Simulation summary

r2SCAN+rVV10 gives a surface Si atom (bonded to 4 O, and to N of the adsorbate; 1.4 Å below the adsorbate-free surface's top heavy atom) beside intact adsorbed Zr(NEtMe)4 on dried a-SiO2 slab with a free OH coverage of 1.4 nm⁻² and strained Si exposed at the surface (coverage = 0.69/nm2) (remark: one small patch, and a learned potential made the glass; the surface is metastable, as it has a lower form; at best metastable, as a reacted form is lower) a shortest bond length Si-O of 1.69 Å, a longest bond length Si-O of 1.90 Å and a bond length Si-N (to the adsorbate) of 1.82 Å.